Calculated properties

BiS6Sb3, ultrathin sheet, -0.8% biaxial strain in its plane by PW91 => calculated E_g 0.80 eV
Ag2Al3Ni in #123, -1.5% biaxial strain in the (001) plane by DFT (PBEsol) => calculated E_g 0.00 eV
AlBNP in #187, +1% biaxial strain in the (0001) plane by PBE+D3 => calculated E_g 0.40 eV
GePb3Se4 in #8, at 3 GPa by rev-vdW-DF2 => calculated E_g 0.33 eV
GaS, ultrathin sheet, +0.75% uniaxial strain in its plane, at right angles to a shortest lattice vector by DFT (PBEsol) => calculated E_g 2.44 eV
H6O4PbZr3 in #225, at 12 GPa by HSE06@PBE => calculated E_g 2.65 eV
InGaAs2 in Cm, +2.4% uniaxial strain along [010] by DFT (PBEsol) (remark: doubtful: the gap is so narrow that the bands may be crossed or inverted) => calculated E_g 0.04 eV [measured: unstrained Ga0.5In0.5As (alloy, F-43m): band gap = 0.81 eV]
GaHg in #198, -1% uniaxial strain along [001] by DFT (PBE) => calculated E_g 0.00 eV
ordered Sn0.6Si0.4 in #8, -3% biaxial strain in the (001) plane by r2SCAN meta-GGA (remark: doubtful: the gap is so narrow that the bands may be crossed or inverted) => calculated E_g 0.04 eV
P2O5 in Fdd2 by HSE06 hybrid DFT => calculated E_g 7.39 eV [measured: P2O5 (amorphous): optical gap = 8.6 eV (UV absorption edge)]
B2NP in #115 by HSE06 hybrid DFT => calculated E_g 1.29 eV
MnO in #26 by r2SCAN meta-GGA => calculated E_g 0.72 eV [measured: MnO (Fm-3m): band gap = 3.7 eV]
CdZnSeTe in Pm, -2% biaxial strain in the (001) plane by DFT (PBE) => calculated E_g 0.56 eV
BInN2 in #156 by HSE06@PBE => calculated E_g 1.88 eV
AgCl2Cu in #156, +3.6% biaxial strain in the (0001) plane by DFT (PBE) => calculated E_g 0.35 eV
ordered In0.5Ga0.25Al0.25N in #6, -1% uniaxial strain along [001] by HSE06@PBE => calculated E_g 1.71 eV
zavaritskite (BiOF) in P4/nmm by mBJ => calculated E_g 4.75 eV [measured: band gap = 3.6 eV (matlockite (PbFCl) type)]
In4SbAs3 in P-43m by PBE0 => calculated E_g 0.80 eV
MgPt in P213, -1.5% biaxial strain in the (001) plane by WC => calculated E_g 0.00 eV
ordered Zr0.5Hf0.5S2 in #166 by LAK => calculated E_g 0.46 eV
Cl2I2Nb in #71 by PBE0@PBE => calculated E_g 2.51 eV
BrCsI2Sn perovskite in #123 by PBE+D3 => calculated E_g 0.33 eV [measured: BrCsI2Sn (phase not stated): optical gap = 1.37 eV (Tauc plot)]
Zr2GeSiO8 in I-4, -1.5% biaxial strain in the (110) plane by GLLB-SC => calculated E_g 6.97 eV
La4O12Zr3 in #148, +1.6% biaxial strain in the (10-10) plane by PBE0@PBE => calculated E_g 6.69 eV